{"formula": "FeAlPb", "sg": "#107", "xc": "DFT-PBEsol", "remark": "doubtful: two programs disagree under PBEsol", "compression modulus [GPa]": 34}
{"formula": "FeAu5Ag2", "sg": "#139", "xc": "SevenNet-0 (machine-learned potential)", "remark": "without LO-TO splitting", "highest phonon wavenumber at q = 0 (without LO–TO splitting) [cm^-1]": 134}
{"formula": "BaAg2", "sg": "#65", "xc": "DFT-r2SCAN", "remark": "doubtful: it includes the strain energy of another functional's geometry", "ΔEf [eV per atom]": -0.28}
{"formula": "HfZr2S2Se4", "sg": "P3m1", "xc": "LAK", "CBM effective mass [mₑ]": 0.59}